YScGaN$_3$ (space group P3m1), -1.2% biaxial strain in the (0001) plane
functional: PBEsol
static k value: 47.1

GaAl$_5$P$_3$As$_3$ (space group P3m1)
functional: r²SCAN
static k value: 10.2

orthorhombic CaBr$_2$
functional: PBE+D3(BJ)
static k value: 7.4

ScAlN$_2$ (space group P3m1)
functional: PBEsol
static k value: 11.7

K$_4$Cl$_3$Br (space group R$\bar{3}$m), +2% biaxial strain in the (0001) plane
functional: PBEsol
static k value: 5.5

rock salt AgCl
functional: PBE
static k value: 15.2
experimental value: static permittivity 12.3 (at 2 MHz)

Al$_5$PAs$_4$ (space group R3m)
functional: PBEsol
static k value: 11.3

matlockite (PbFCl), -1.5% uniaxial strain along [001]
functional: PBEsol
static k value: 38.8

MgZnO$_2$ (space group P4/mmm), -4.5% uniaxial strain along [100], other dimensions held
functional: PBEsol
static k value: 13.9

Mg$_2$TiO$_4$ (space group Fd$\bar{3}$m), on the lattice of Mg2SiO4
functional: PBE
static k value: 8.3
experimental value: unstrained Mg2TiO4 (spinel, Fd-3m): static permittivity 14 (293 K, at 1 MHz)

buetschliite (K$_2$CaC$_2$O$_6$), -1.5% biaxial strain in the (0001) plane
functional: PBE
static k value: 7.0

Al$_2$SeS (space group P$\bar{6}$m2), on the lattice of Ga2SeS
functional: PBE+D3(BJ)
static k value: 8.6